DFT results

aluminum nitride, complex formed by Al-site Ge and Al-site Li (Ge<sub>Al</sub>–Li<sub>Al</sub>), charge +1, spin 1, about C1 symmetry, nucleus: Al with 4 N at 1.87 to 1.89 Å, 1.89 Å from the atom with the most spin, mean of 2 alike / HSE (remark: the ground state is unsure) / ²⁷Al quadrupolar coupling constant: 4.27 MHz / EFG asymmetry parameter η: 0.55 / integrated spin magnetization in the atom's Voronoi volume: -0.001 electrons / N<sub>s</sub>↑ − N<sub>s</sub>↓ in the atom's PAW sphere: -0.003 electrons / p-orbital spin population in the atom's PAW sphere: -0.005 electrons / d-projected spin magnetization within the atom's PAW sphere: 0.004 electrons